According to r2SCAN on HSE06 geometries, the point defect V_Ge in rutile GeO2 [P42/mnm] (charge -3, spin 1/2, about C1 symmetry, nucleus: Ge with 6 O at 1.74 to 1.97 Å, 1.91 Å from the atom with the most spin) has a germanium-73 quadrupole coupling constant (QCC) of 32.8 MHz and a spin-up minus spin-down electron count in the atom's Voronoi cell of -0.009 electrons.